Computed values

Task: estimate the r2SCAN+D3(BJ) result for the aluminum hydride Al<sub>5</sub>H<sub>9</sub> (I4mm).
Answer: volume 17.8 Å³ per atom